DFT (r2SCAN) run on Ir2BeSi (Fm-3m) finished: net spin moment = 0.0 μB/atom